WS3 (P4/mbm); DFT (PBEsol); energy difference ΔE with respect to the P6/mmm phase: -79.27 meV/atom
C15 CaAl2 (Fd-3m); DFT-LDA (remark: doubtful: it includes the strain energy of another functional's geometry); energy difference ΔE with respect to the P6/mmm phase: -86.99 meV/atom
rhombohedral Ti (R-3m); CHGNet 0.3.0 (machine-learned potential); energy difference ΔE with respect to the P6/mmm phase: -31.81 meV/atom